formula  system  theory  remark  binding energy offset of the tantalum 4f7/2 photoemission peak from the substrate's own peak [eV]
θ-TaN(0001), with a full layer of NH in the places of the next N  Ta atom (in Cl3Ta; bonded to 3 Cl, and to 3 N of the surface) of the adsorbed product of the step N-TaCl4* + H → N-TaCl3* + HCl (earlier: TaCl5 binds at N-H and loses Cl as HCl), coverage 1.12 × 10¹⁴ cm⁻²  PBEsol ΔSCF on r²SCAN+rVV10 geometries  its lab check passed, but had no case like this; an idealized termination; the program warned about the relaxation's electronic state; the slab is probably too thin, so it may be 0.4 eV off; the product may have lower forms; less sure for a transition metal in a compound  0.78